ScCo16Si15 (R3) | r2SCAN | net spin moment 0.03 μB/atom
Ba7S3F8 (R-3m) | r²SCAN+rVV10 | electron effective mass m* 1.34 mₑ
AgAsSe2 (C2/c) | r²SCAN+rVV10 | net spin moment 0.00 μB/atom
CuTe (R3m) | r²SCAN+rVV10 | formation enthalpy 0.00 eV per atom; vs experiment: CuTe (Pmmn): formation enthalpy = -6 kcal/mol (298 K)
Rb4LiSc2CuP4 (I222) | r²SCAN+rVV10 | net spin moment 0.00 μB/atom
LuNi(110) surface (Pm-3m), no spin | r2SCAN | E_vac − EF 3.45 eV
Li2GeO3 (C2/c), point defect V_Ge^{0} | r2SCAN | net moment change per monovacancy (ΔM_vac) 0.00 μB
SiS2 (I41/acd) | r2SCAN | net spin moment 0.00 μB/atom
Ni4CuZnSi7 (Imma) | r2SCAN | density 5.64 g cm⁻³ | ΔE vs. competing phases 127 meV per atom | atomization energy per atom 4.57 eV per atom | density of states at the Fermi energy 0.26 per eV per atom
K2CdH4(001) surface (Pnma) | r2SCAN | surface energy per unit area 0.21 J/m²
MgSiB2 (P42/mmc) | r2SCAN | formation enthalpy 0.15 eV per atom
TlV3O6 (P21/m) | r2SCAN (remark: the magnetic order is undecided) | net spin moment 0.40 μB/atom